Formula; Case; Functional; Remark; Result
AuZn(100) deposited on Sr2TiO4(001); -; r2SCAN+rVV10; -; "shortest distance across 1.94 Å; interface dipole 2.76 eV"
In0.25Ga0.75As0.125Sb0.875/GaSb heterostructure on GaSb(001); -; HSE06 with spin–orbit coupling; -; "electron barrier from the first layer into the second 0.225 eV; hole barrier from the first layer into the second 0.003 eV; calculated first layer's gap 0.361 eV; calculated second layer's gap 0.589 eV"
ZrN contact to 4H-SiC(000-1); -; r2SCAN; -; interface energy 1.08 J/m²
crystalline Ti3ZrC4 on amorphous Al2O3; -; r2SCAN; a learned potential made the glass; "work function of the parted electrode 4.216 eV; unrelaxed work of separation 1.320 J/m²"
Rh contact to AlP(001); -; r2SCAN with HSE06 band edges; "this method failed a lab check: a barrier's change between two contacts on one III–V crystal; this method failed a lab check: a barrier's change between two nitrides or other such compounds on Si or Ge"; "electron barrier 0.71 eV; hole barrier 1.54 eV"
Rh(111) on Li3PO4(110) (lithiophosphate structure); -; r2SCAN+rVV10; -; spacing 2.21 Å
crystalline WZrC2 deposited on a-Al2O3, interfacial oxygen 7 nm⁻²; -; r2SCAN with HSE06 band edges; "a learned potential made the glass; doubtful"; hole barrier 3.872 eV
Fm-3m ThN(100) on C2/m Zn2V2O7(110); -; r2SCAN+rVV10; -; "shortest distance across 2.31 Å; interface dipole -2.68 eV"
Fm-3m CaF2(111) on P63/mmc BN(0001); -; r2SCAN+rVV10 with HSE06 band edges; -; "valence offset (film less substrate) -2.80 eV; conduction offset (film less substrate) 1.18 eV"
V5Si3(101)/PbSb2O6(11-20) contact; -; r2SCAN+rVV10 with HSE06 band edges; this method failed a lab check: a barrier's change between two metals on one substrate; "electron barrier 0.49 eV; hole barrier 2.73 eV"
hexagonal CdS(11-20) deposited on Ag2SiO3(001); -; r2SCAN+rVV10; -; "work of separation 1.18 J/m²; shortest distance across 2.18 Å; interface dipole 0.51 eV"
Fm-3m TiC(100) on I4/mmm La2O2Te(103); -; r2SCAN+rVV10 with HSE06 band edges; this method failed a lab check: a barrier's change between two metals on one substrate; "electron barrier 2.12 eV; hole barrier 0.49 eV"
Ti3SiC2 contact to AlGaN2(000-1); -; r2SCAN with HSE06 band edges; this method failed its lab check; "electron barrier 1.51 eV; hole barrier 2.68 eV"
TmIn3(100) deposited on NdS(100); -; r2SCAN+rVV10; -; "work of separation 1.16 J/m²; shortest distance across 3.25 Å; contact potential 2.00 eV"
Mo0.5W0.5Te2/WSTe van der Waals heterostructure; -; r2SCAN+rVV10 with HSE06 band edges; this method failed a lab check: barrier for holes; hole barrier from the lower sheet into the upper 0.262 eV
B_Si at the NiSi(212)/Si(001) interface; 1.69×10¹⁴ per cm²; HSE06; "the contact is strongly strained; an idealized interface; the same calculation in r2SCAN failed its lab check"; "energy relative to the main interface site (in place of Si, in the interior of Si) 0.66 eV; energy relative to the main interface site (in place of Si, in the third atomic layer of Si) 0.05 eV; energy relative to the main interface site (in place of Si, in the second atomic layer of Si) 0.00 eV; energy relative to the main interface site (in place of Si, in the interior of NiSi) 1.11 eV"